Calculated properties

Formula & Symmetry & System & expt. & Method & Remark & Result \\
\hline
trigonal ZrMo2ReS8 & #156 & +1.2% biaxial strain parallel to (0001) & - & PBE+D3(BJ) & - & lattice constant a 3.301 angstrom; c-axis lattice parameter 23.69 angstrom; mass density 5.389 g/cm3; mean nearest-neighbour (NN) spacing 2.445 angstrom; minimum first-shell coordination distance d$_{min}$ of Mo 2.435 angstrom; longest Mo–X distance (X = first-shell neighbor) 2.438 angstrom \\
BiAs & P63/mmc & - & - & PBE & - & calculated band-gap energy 0.0 eV \\
BaPbZr2O6 & P4/mmm & - & - & PBEsol & - & formation energy from the elements -2.9 eV/atom \\
Ga & Cmce & -3% biaxial strain in the (001) plane & - & PET-OMAD-S (machine-learned potential) & - & frequency of the lowest Γ-point optical mode (negative values denote imaginary frequencies) 82.32 cm^-1 \\
GeLaRu$_{3}$Si & P$\bar{6}$c2, hexagonal & - & - & PBEsol & - & formation energy from the elements -0.5 eV/atom \\
Si$_{8}$Ti$_{3}$V & Amm2, orthorhombic & in the HfTi$_{3}$Si$_{8}$ lattice & - & LDA & - & density of states within about 0.4 eV of the Fermi energy 0.463 states/eV per atom \\
S$_{3}$W & P4/ncc, tetragonal & - & - & r2SCAN+rVV10 & doubtful: it includes the strain energy of another functional's geometry & formation energy from the elements -0.4 eV/atom \\
PbSb2O6-type O$_{6}$Sb$_{2}$Sr & P$\bar{3}$1m, trigonal & -1.2% (0001) biaxial strain & - & PBE & - & frequency of the lowest Γ-point optical mode (negative values denote imaginary frequencies) 118.9 cm^-1; average high-frequency dielectric constant 3.413; isotropically averaged refractive index n(λ → ∞) 1.847; Δn (n$_{e}$ − n$_{o}$) -0.176 \\
O$_{4}$SiTi & Cmmm, orthorhombic & - & - & PBEsol & - & K$_{0}$ 257 GPa \\
VN & P63mc & - & VN (cubic, Fm-3m): formation enthalpy = -217.1 kJ/mol, or -1.125 eV/atom (298 K) & PBE & doubtful: it includes the strain energy of another functional's geometry & formation energy from the elements -0.7 eV/atom \\
MnVSb2Br2 & Pm & on the lattice of MnVAs2Br2 & - & MS2 & - & magnetic moment 0.3 μ_B/atom \\
O$_{3}$SnZr & Pm$\bar{3}$m, cubic & initial space group: Pm-3m & - & SevenNet-l3i5 (machine-learned potential) & - & volume per atom 15 Å3/atom \\